Calculated properties

Al6Cu2IrRu3 (P4mm), neutral Ru-site vacancy (V_Ru) (site 3 of 3), 48-atom cell
functional: DFT-r2SCAN
mean outward relaxation of the nearest neighbours around the defect: -0.003 Å
maximum host-atom displacement Δr_max: 0.063 Å

ordered Ge0.125Si0.875 (Pmma), neutral Si-site vacancy (V_Si) (site 5 of 5), 32-atom cell
functional: DFT-r2SCAN
mean outward relaxation of the nearest neighbours around the defect: -0.089 Å
maximum host-atom displacement Δr_max: 0.119 Å

In6AlSb7 (I-4m2), neutral Sb vacancy (site 2 of 4), 28-atom cell
functional: DFT-r2SCAN
mean outward relaxation of the nearest neighbours around the defect: -0.238 Å
maximum host-atom displacement Δr_max: 1.138 Å

CuNiCo4 (R3), neutral Cu-site vacancy (V_Cu), 24-atom cell
functional: DFT-r2SCAN
mean outward relaxation of the nearest neighbours around the defect: -0.041 Å
maximum host-atom displacement Δr_max: 0.061 Å

Al2Ga2InN5 (Imm2), neutral In antisite on the Ga site (In_Ga), 30-atom cell
functional: DFT-HSE06
mean outward relaxation of the nearest neighbours around the defect: 0.146 Å
maximum host-atom displacement Δr_max: 0.159 Å

GaAl5N6 (Amm2), neutral N vacancy (site 5 of 6), 48-atom cell
functional: DFT-r2SCAN
mean outward relaxation of the nearest neighbours around the defect: -0.005 Å
maximum host-atom displacement Δr_max: 0.180 Å

ordered Hf0.5Ti0.5Ni2 (F-43m), neutral Ni-site vacancy (V_Ni), 24-atom cell
functional: DFT-r2SCAN
mean outward relaxation of the nearest neighbours around the defect: -0.047 Å
maximum host-atom displacement Δr_max: 0.184 Å

V2CoNiSi2 (R-3m), neutral V-on-Ni antisite, 24-atom cell
functional: DFT-r2SCAN
remark: doubtful
mean outward relaxation of the nearest neighbours around the defect: -0.009 Å
maximum host-atom displacement Δr_max: 0.110 Å